Simulation summary

Calculations on Ca2Pt3Sb in R-3m with r2SCAN yield a resistivity times mean free path, ρλ (along c) of 9.203 10⁻¹⁶ Ω m².

With MACE-MPA-0 (machine-learned potential), we obtain for VFe2 in I4/mmm a lowest optical phonon at the zone centre (negative if imaginary) of 156.8 cm⁻¹.